Simulation summary

r²SCAN run on PtNi2Cu3 [R-3m], (0001) surface, 18.8 Å film finished: work function = 5.01 eV
r²SCAN run on HgZn3Te4 [Pmm2] finished: lattice parameter a = 4.391 Å, cell length b = 8.801 Å, length of lattice vector c = 6.236 Å
PBEsol run on V5Ga3 [I-4m2], (100) face, 5.5 Å thick layer finished: E_surf = 2.42 J/m2
BEEF-vdW run on ErAu4 [I4/m], (110) face, 4.7 Å thick layer finished: electronic DOS in a window of about ±0.2 eV centered on the Fermi energy = 1.635 states/eV per atom, spin polarization P close to the Fermi level = -83.02 %, largest local magnetic moment (spin contribution) = 2.486 Bohr magnetons
LDA run on Zr3O [P6322], Cl_O defect, 1 out of 6 (remark: doubtful: it includes the strain energy of another functional's geometry) finished: substitution energy = 4.33 eV
HSE06 run on Pt3Ni5 [P4/mmm] finished: calculated band gap = 0.00 eV
HSE06 run on In2S3 [P21/m] finished: calculated minimum direct band gap = 2.229 eV [expt.: In2S3 (β, I41/amd): smallest direct gap = 2.03 eV (300 K, optical)]
r²SCAN run on Li4Nb4SO7 [Cm] finished: reciprocal of the direction-averaged inverse hole effective mass = 0.726 m_e, formation energy referenced to the P63/mmc phases of LiNbO2 and LiNbS2 = 73.19 meV/atom
r²SCAN run on La3Au8Al3 [P-1], V_Au^{×} defect (site 4 of 4), relative to the pure elements, supercell of 28 atoms finished: ΔEf = 1.41 eV
PET-OMat-S (machine-learned potential) run on Sn2PtS2Se4 [P3m1], S_Se^{×} defect (site 3 of 4), relative to the pure elements, supercell of 63 atoms (remark: doubtful: it includes the strain energy of another functional's geometry) finished: ΔEf = 0.01 eV
optB88-vdW run on Y5Au2Sb [I4/mcm] finished: electronic DOS in a window of about ±0.4 eV centered on the Fermi energy = 0.922 states/eV per atom
PBEsol run on YbVO4 [I41/amd], (100) face, 3.5 Å thick layer (remark: 4f levels left out) finished: ionization potential (IP) = 7.11 eV
r²SCAN run on La3Cu2Zn7 [C2/m], (100) surface, 13.2 Å film finished: electronic DOS in a window of about ±0.2 eV centered on the Fermi energy = 0.582 states/eV per atom
r²SCAN run on Hf4AlC2Se [P-6m2], (11-20) face, 6.6 Å thick layer finished: calculated band gap = 0.00 eV
MS-B86bl run on IrNi [I41/amd], (001) face, 7.5 Å thick layer finished: E_surf = 3.21 J/m2
r²SCAN run on CeRuSiH [P4/nmm], neutral H vacancy, 32-atom cell finished: electronic DOS in a window of about ±0.4 eV centered on the Fermi energy = 0.875 states/eV per atom, spin polarization P close to the Fermi level = 52.14 %, total magnetization of the cell = 7.063 Bohr magnetons, largest local magnetic moment (spin contribution) = 0.784 Bohr magnetons
PET-OMat-S (machine-learned potential) run on CuHgInTe3 [Cm], (010) surface, 11.1 Å film finished: E_surf = 0.21 J/m2
PBEsol run on La2Ag4ZnAl3 [C222], Ge_Al defect (4-fold site), 1 out of 9 finished: substitution energy = -0.33 eV
PBEsol run on Rb2KCu3As2 [R-3m] finished: static dielectric constant = 13.5
HSE06 run on Sc5Ga2N7 [C2/m] finished: calculated minimum direct band gap = 2.271 eV
SevenNet-0 (machine-learned potential) run on K2ScSbTe4 [P2/m], neutral Sc-on-Sb antisite, 32-atom cell, from the pure elements finished: ΔEf = -2.99 eV
rVV10 run on ordered Cd0.5Hg0.5S0.5Se0.25Te0.25 [Amm2] (remark: doubtful: it includes the strain energy of another functional's geometry) finished: formation energy referenced to the Amm2 phases of Cd4S2SeTe and Hg4S2SeTe = 2.940 meV/atom
PBEsol run on BaAuIn2Ge [I4mm], (100) face, 7.0 Å thick layer finished: E_surf = 0.72 J/m2
r²SCAN run on Ba3SnN [P63/mmc] finished: cell volume per atom = 34.5 A^3/atom
HSE06 run on NaO2Br [P21/c], (010) face, 5.7 Å thick layer finished: E_surf = 0.12 J/m2
HSE06 run on MnB2GeO6 [R-3], Sn_B defect, 1 out of 8 (remark: doubtful: it includes the strain energy of another functional's geometry) finished: substitution energy = 7.43 eV
MACE-MPA-0 (machine-learned potential) run on HfMn [Fd-3m], Zr_Hf defect, 1 out of 12 finished: substitution energy = 0.20 eV
HSE06 run on ordered Mg0.25Cd0.25Zn0.5Te [Fmm2] finished: calculated band gap = 2.15 eV
r²SCAN run on GeSi5 [R3], neutral Ge-on-Si antisite (site 6 of 6), 48-atom cell, Si-rich (remark: doubtful: it includes the strain energy of another functional's geometry) finished: ΔEf = -0.09 eV
HSE06 run on MgMoPt6 [P4/mmm], Mg_Pt^{×} defect (next to 4 Mo and 8 Pt), relative to the pure elements, supercell of 32 atoms (remark: doubtful: it includes the strain energy of another functional's geometry) finished: ΔEf = -0.46 eV
PBEsol run on BaIrPdO6 [P312], (11-20) face, 7.8 Å thick layer finished: electron affinity = 5.74 eV
HSE06 run on KLi6BiO6 [R-3m], V_O^{×} defect, relative to the pure elements, supercell of 28 atoms (remark: doubtful: it includes the strain energy of another functional's geometry) finished: ΔEf = 3.30 eV